Relaxed structures from a DFT study of La on Zr's site next to Ta on Zr's site in ZrO2 (P21/c)

They can include metastable forms, forms that only their symmetry keeps from distorting, and reference structures, such as a clean host or a free molecule. Many lattices were held, and may come from another functional. Learned potentials proposed many of the starting structures, and made any amorphous part.

A supercell with the defect (1 La, 96 O, 1 Ta and 46 Zr atoms, charge +1, net moment 1 μB), relaxed in HSE06:
144
Lattice="-4.2917 -10.4497 -5.2508 4.2917 -10.4497 5.2508 -11.1685 5.2249 5.2802" pbc="T T T"
Zr -3.361 -10.225 -3.716
O -4.945 -9.119 -2.704
O -4.504 -11.808 -2.465
O -4.49 -6.584 -2.499
O -7.763 -9.539 -1.851
O -2.62 -14.799 -1.828
O -2.598 -9.548 -1.84
O -2.645 -4.38 -1.819
Zr -6.056 -10.679 -1.514
Zr -6.068 -5.461 -1.521
Zr -3.818 -13.288 -1.091
Zr -8.966 -8.058 -1.093
Zr -3.827 -8.075 -1.09
O -2.057 -17.422 -0.787
O -7.263 -12.162 -0.782
O -2.096 -12.175 -0.785
O -12.424 -6.941 -0.776
O -7.257 -6.949 -0.781
O -2.102 -6.945 -0.794
O -0.177 -9.218 -0.152
O -5.385 -14.403 -0.112
O -0.22 -14.361 -0.137
O -10.528 -9.181 -0.114
O -5.372 -9.191 -0.096
O -10.517 -3.955 -0.108
O -5.418 -3.979 -0.103
O -0.223 -3.973 -0.12
O -0.099 -19.477 0.016
O -4.925 -11.726 0.144
O -10.084 -6.497 0.14
O -4.922 -6.514 0.121
O -3.052 -13.965 0.808
O -3.019 -8.758 0.788
O -8.197 -8.735 0.801
O -3.092 -3.551 0.846
O -13.257 -3.54 0.814
O -8.212 -3.493 0.824
Zr -1.272 -18.054 1.142
Zr -1.345 -12.863 1.112
Zr -6.496 -12.839 1.113
Zr -11.641 -7.63 1.104
Zr -6.491 -7.625 1.111
Zr -1.376 -7.551 1.059
Zr -11.619 -2.39 1.125
Zr -6.499 -2.393 1.125
Zr -1.355 -2.435 1.12
Ta 0.884 -10.245 1.344
Zr 0.928 -15.438 1.525
Zr -9.386 -10.228 1.539
Zr -4.237 -10.244 1.545
Zr -9.39 -5.011 1.538
Zr -4.287 -5.017 1.532
Zr 0.929 -5.003 1.515
Zr -4.239 0.212 1.532
Zr -4.25 -15.43 1.569
O -2.557 -16.594 1.841
O -7.674 -6.112 1.833
O -2.553 -6.119 1.838
O -2.529 -0.904 1.83
O -2.549 -11.383 1.863
O -7.679 -11.341 1.853
O -12.831 -6.14 1.859
O -7.691 -0.888 1.854
O -0.742 -9.277 2.308
O -0.675 -14.36 2.499
O -5.816 -14.322 2.525
O -10.961 -9.108 2.518
O -5.794 -9.111 2.526
O -10.946 -3.88 2.522
O -5.823 -3.88 2.523
O -0.653 -3.919 2.512
O -5.811 1.339 2.507
O -0.185 -11.814 2.699
O -5.368 -17.02 2.769
O -5.349 -11.788 2.766
O -10.49 -11.737 2.775
O -10.5 -6.577 2.768
O -5.354 -6.579 2.751
O -0.246 -6.631 2.756
O -10.495 -1.343 2.769
O -5.358 -1.337 2.759
O 1.135 -9.504 3.203
O -8.636 -14.783 3.443
O -3.483 -14.779 3.44
O -3.449 -9.55 3.431
O -8.621 -9.548 3.428
O -8.633 -4.336 3.446
O -3.503 -4.344 3.443
O -8.644 0.91 3.436
Zr -6.897 -10.655 3.74
Zr -1.762 -10.713 3.747
Zr -12.088 -5.467 3.712
Zr -6.913 -5.443 3.735
Zr -1.804 -5.421 3.73
Zr -12.071 -0.208 3.739
Zr -6.936 -0.208 3.733
Zr -6.93 -15.894 3.752
Zr -12.045 -10.641 3.753
Zr -9.8 -8.07 4.149
Zr -9.819 -2.826 4.134
Zr -4.682 -13.278 4.172
Zr 0.453 -13.326 4.17
Zr -9.766 -13.244 4.185
Zr -4.664 -8.054 4.157
Zr -4.68 -2.832 4.166
Zr -9.864 2.421 4.168
Zr 0.449 -7.879 4.307
O -8.095 -6.962 4.443
O 2.145 -12.351 4.503
O -2.958 -12.175 4.478
O -8.087 -12.143 4.483
O -2.953 -6.945 4.474
O -8.124 -1.725 4.486
O -1.077 -9.153 5.124
O -6.254 -3.948 5.14
O -6.249 -9.154 5.156
O -10.927 -11.656 5.405
O -5.765 -11.7 5.386
O -0.635 -11.723 5.376
O -10.946 -6.45 5.393
O -5.779 -6.478 5.358
O -0.645 -6.469 5.412
O -10.936 -1.282 5.396
O -5.79 -1.265 5.391
O -10.908 3.913 5.487
O 1.343 -8.816 5.978
O -9.059 -8.72 6.065
O -3.92 -8.727 6.06
O -9.101 -3.584 6.084
O -3.911 -3.503 6.052
O -9.05 1.687 6.058
Zr -7.336 -7.614 6.342
Zr -2.237 -7.617 6.387
Zr -7.318 -2.359 6.369
Zr -5.113 -10.218 6.803
Zr -5.114 -4.996 6.793
O -8.735 -6.078 6.916
O -8.536 -11.344 7.104
O -3.397 -6.108 7.099
O -8.556 -0.929 7.126
O -6.596 -3.763 7.741
O -6.697 -9.119 7.776
O -6.234 -6.6 7.93
La -7.939 -5.302 9.072
